First-principles data

| Compound | Symmetry | System | Method | Result |
|---|---|---|---|---|
| Ge$_{2}$SiC | P$\bar{6}$m2, no. 187 | external pressure of 4 GPa | DFT-LDA | theoretical energy band gap 0.0 eV |
| KEuPd$_{5}$Cu$_{5}$ | Cmm2, no. 35 | - | DFT (PBEsol) | magnetization M 0.6 μB per atom |